Simulation summary

Q: What does r2SCAN+rVV10 give for a surface In atom (bonded to 3 As, and to Cl of the adsorbate; 0.3 Å below the adsorbate-free surface's top heavy atom) beside the adsorbed product of the step TiCl4 → TiCl3* + Cl* on bare InAs(110) (coverage 0.64 per nm²) (remark: the product may have lower forms)?
A: The minimum In–As bond length is 2.61 Å, the maximum In–As bond length is 2.78 Å and the interatomic distance of the In-Cl bond (substrate to adsorbate) is 2.38 Å.